{"compound": "CaIrO₄", "space_group": "C2/c, monoclinic", "method": "r2SCAN meta-GGA", "density of states within about 0.4 eV of the Fermi level [states/eV per atom]": 0.435, "spin polarisation near the Fermi level [%]": 78.47, "largest spin moment on one atom [μB]": 0.480}
{"compound": "V₅Ru₂", "space_group": "C2/m, monoclinic", "method": "BEEF-vdW", "remark": "doubtful: it includes the strain energy of another functional's geometry", "formation energy [eV per atom]": -0.3}
{"compound": "KBr3", "space_group": "R-3m", "system": "(11-20) surface, 10.6 Å film", "method": "r2SCAN meta-GGA", "electron affinity [eV]": 4.3}
{"compound": "CeTiGe", "space_group": "I4/mmm", "method": "r2SCAN meta-GGA", "net magnetic moment [μB per atom]": 1.0}
{"compound": "Sb₂Se₃", "system": "Bi substitutional on Se (site 1 of 2) in a sheet, site fraction 1/18", "method": "r2SCAN meta-GGA", "remark": "doubtful: the result may have an error that comes from the set-up or the analysis", "work function [eV]": 4.5}
{"compound": "(0 0 1) SrBiAs surface", "space_group": "Cmcm, orthorhombic", "system": "film thickness 8.7 Å", "method": "r2SCAN meta-GGA", "remark": "doubtful: the cells may differ in a second way, such as a distortion that only some of them made, so their differences needn't come from the stated change", "work function [eV]": 3.5}
{"compound": "(0 1 0) HfPtSi₂ surface", "space_group": "Pmn2₁, orthorhombic", "system": "film thickness 5.7 Å", "method": "r²SCAN+rVV10", "remark": "doubtful", "work function [eV]": 4.7}
{"compound": "AuF₂", "space_group": "Cmce, orthorhombic", "method": "r²SCAN+D3(BJ)", "volume [Å³ per atom]": 15}